Calculated properties

## Ta2Mo4BC3 (Amm2)
r2SCAN results
D(E) averaged from about 0.4 eV below to about 0.4 eV above EF: 0.512 states/eV per atom